Simulation summary

Within HSE06, Gd substituting for La (site 1 of 2) in CaLa5S8 [I-4] (1 in 10) (remark: doubtful: the cells may be in different spin or electronic states, so their differences needn't come from the stated change) is found to have a density of states within about 0.4 eV of the Fermi energy of 0.215 states/eV per atom.

tetragonal MgLaYAg(110) [P4mm] (10.6 Å film) was studied in MS-PBEl, where its work function φ equals 3.25 eV.

cubic WRuGe$_2$ [Fm-3m] was studied in PBEsol, where its density of states within about 0.2 eV of the Fermi energy equals 1.160 states/eV per atom, its mean carrier speed at the Fermi energy equals 3.480 10⁵ m/s, its shear modulus (VRH average) equals 47.08 GPa, its E$_{VRH}$ equals 132.0 GPa, its c$_{11}$ equals 332.7 GPa and its c$_{12}$ equals 170.2 GPa.

Within r2SCAN+SOC, a $\mathrm{La_{Ba}}$ center in tetragonal Ba$_2$Ti$_5$O$_9$ [P4/mmm] (1 in 4) is found to have a substitution energy E$_{sub}$ of -0.96 eV.